Simulation summary

formula, space group, functional, ΔE_f [eV/atom]
Sn₃Sr₄O₁₀, "Cmce, no. 64", r2SCANh, -2.40